PBEsol on r²SCAN+rVV10 geometries predicts that a free-standing HfO₂ slab (parent phase: monoclinic P21/c, orientation: (-111), cation layers: 6) (clean surfaces, 1 Be substituting for Hf and 1 O vacancy per 44 Å² cell, dopants in the surface cation layer) (remark: not checked against measurements) has a solution energy (taking up wurtzite BeO and giving off monoclinic HfO2) of 1.095 eV per Be and a change on doping in the vacuum-level step (face near the dopants minus far face) of 0.29 eV.